{"compound": "AlAgPtY3Mg3", "space_group": "P-6, hexagonal", "method": "r2SCAN", "lattice constant a [Å]": 7.887, "lattice constant c [Å]": 3.817, "density [g/cm³]": 5.407, "mean distance to the nearest neighbour [Å]": 2.858, "mean distance from Pt to its 9 nearest neighbours [Å]": 2.956}
{"compound": "SbSeCl", "space_group": "P63mc", "system": "As substituting for Se, 1 in 18", "method": "LDA", "remark": "doubtful: the moment doesn't fit the electron count, so bands are partly filled on this k-mesh", "net spin moment of the cell [μB]": 0.630, "largest spin moment on one atom [μB]": 0.064}
{"compound": "RhYBC", "space_group": "P4/nmm, tetragonal", "system": "Si_C, sublattice concentration 1/8", "method": "PBEsol", "remark": "doubtful", "substitution energy [eV]": -0.06}
{"compound": "Nb2Ta6Ti", "space_group": "P-3m1, trigonal", "system": "(11-20) surface plane, 6.9 Å thick film", "method": "HSE06", "remark": "doubtful: it includes the strain energy of another functional's geometry", "surface energy [J/m²]": 2.47}